## BaLaDyMgS₅ [Cmc2₁, #36]
DFT (PBE) results
remark: 4f levels left out
calculated lowest direct bandgap: 1.62 eV

## chlorine oxytrifluoride [P2₁2₁2₁, #19]
r2SCAN+rVV10 results
atomic volume: 13.7 Å3/atom